Simulation summary

Task: estimate the rev-vdW-DF2 on r²SCAN+rVV10 geometries result for one triplet O2 molecule in Na2Si2O5 in non-crystalline form (at one cell's bottleneck, centred 0.59 Å from the nearest atom of the undisturbed glass, closest contact O to O 2.21 Å) (remark: not checked against measurements; a learned potential made the glass; bonds of the glass change; the search can miss sites where the gas takes an electron or reacts; a lower path may be missing).
Answer: barrier to permeation (highest point of the easiest path through the glass, relative to the free gas) 1.33 eV and barrier to diffusion (highest point of the easiest path through the glass, relative to the lowest site) 1.12 eV

Q: What does rev-vdW-DF2 on r²SCAN+rVV10 geometries give for one He atom in amorphous Y2O3 (at one cell's bottleneck, in a ring of 3 Y and 3 O atoms, centred 1.93 Å from the nearest atom of the undisturbed glass, closest contact He to O 2.12 Å) (remark: not checked against measurements; a learned potential made the glass)?
A: The barrier to permeation (highest point of the easiest path through the glass, relative to the free gas) is 1.48 eV and the barrier to diffusion (highest point of the easiest path through the glass, relative to the lowest site) is 1.16 eV.

Q: What does PBE0-D3(BJ) on r²SCAN+rVV10 geometries give for one Ar atom in SnO2 in non-crystalline form (at one cell's bottleneck, in a ring of 5 Sn and 5 O atoms, centred 1.59 Å from the nearest atom of the undisturbed glass, closest contact Ar to O 2.43 Å) (remark: not checked against measurements; a learned potential made the glass; bonds of the glass change; a lower path may be missing)?
A: The barrier to permeation (highest point of the easiest path through the glass, relative to the free gas) is 5.11 eV and the barrier to diffusion (highest point of the easiest path through the glass, relative to the lowest site) is 3.33 eV.

Q: What does r²SCAN on r²SCAN+rVV10 geometries give for one NH3 molecule in SiOₓ (amorphous, x = 1.5, cell formula Si44O66) (remark: not checked against measurements; the glass is a bond-switching model; for the intact gas, which may also react with the glass; in some cells a lower path may be missing, or the gas only turns or shifts at the saddle, or one of the path's saddles is unconfirmed, so the barrier may be too low)?
A: The barrier to permeation (highest point of the easiest path through the glass, relative to the free gas, median over 5 cells) is 0.92 eV and the barrier to diffusion (highest point of the easiest path through the glass, relative to the lowest site, median over 5 cells) is 1.38 eV.